Calculated properties

## TaNbTiCN2 in #6, 1 + 1 superlattice
DFT (r2SCAN) results
average nearest-neighbor distance around Ta (CN = 3): 2.144 Å
average nearest-neighbor distance around Nb (CN = 3): 2.075 Å